First-principles data

Formula; Symmetry; Method; Remark; Net magnetic moment [μB/atom]
Mg2GaCr3S8; R-3m; DFT-r2SCAN; -; 0.0
zincospiroffite (Zn2Te3O8); -; HSE06+D3; -; 0.0
Sr3Y(BO3)3; R-3; DFT-r2SCAN; -; 0.0
Ti5GeSi2; Cmcm; DFT-r2SCAN; -; 0.0
LiNb5Ru6; Immm; DFT-r2SCAN; -; 0.0
Pt5In2; Cccm; DFT-r2SCAN; -; 0.0
YAl3N4; Cm; r2SCAN+rVV10; -; 0.0
Li6Ag5Cd; C2/m; DFT-r2SCAN; -; 0.0
LiGeSbSe3; P21; r2SCAN+rVV10; -; 0.0
CuGeAsS; R3m; r2SCANh; -; 0.0
RbRh2Sb2; I4/mmm; r2SCAN+rVV10; -; 0.0
ZrTaN2; P4/mmm; DFT (LDA); -; 0.0
GdWO4Br; P-1; DFT-r2SCAN; the magnetic order is undecided; 0.0
RaCrO4; I41/a; DFT-r2SCAN; -; 0.0
LuIr2Si; I41/amd; DFT-r2SCAN; -; 0.0
Rb2CdSnTe4; I-42m; DFT-r2SCAN; -; 0.0